Simulation summary

At the HSE level, lithium substituting for gallium in zinc-blende GaP (space group F-43m) (charge -1, spin 1/2, about C3v symmetry, nucleus: P with 3 Ga at 2.34 Å and 1 Li at 2.54 Å, with the most spin) (remark: the isotropic part lacks core polarization) shows a ³¹P Fermi contact hyperfine constant of 142 MHz and a ³¹P anisotropic hyperfine coupling constant b (A∥ = a + 2b) of 166 MHz.